Simulation summary

1. isolated slab with 3 metal-atom layers built from bulk P21/c Hf0.5Zr0.5O2 in the (-111) orientation, Hf and Zr alternating from plane to plane, clean and uncapped: HSE06 on r2SCAN+rVV10 geometries (remark: not checked against measurements; the k-mesh can miss a band edge) electron affinity (from the bulk band edge, mean of both faces) 2.54 eV
2. freestanding (011)-oriented HfO2 thin film 12 cation layers thick, cut from the ferroelectric orthorhombic Pca2_1 phase, bulk P ∥ c, clean slab: r2SCAN+rVV10 (remark: not checked against measurements; it may have no barrier to the lower form; only metastable; the k-mesh can miss a band edge) electron affinity (from the bulk band edge, polarization's positive face) 0.18 eV, electron affinity (from the bulk band edge, polarization's negative face) 3.21 eV
3. free-standing (110) slab of tetragonal (P42/nmc) ZrO2 with 8 cation layers, bare slab, Miller indices for a 3.6 × 3.6 × 5.2 Å cell: r2SCAN+rVV10 (remark: not checked against measurements; it may have no barrier to the lower form; only metastable; the k-mesh can miss a band edge) electron affinity (from the bulk band edge, mean of both faces) 3.55 eV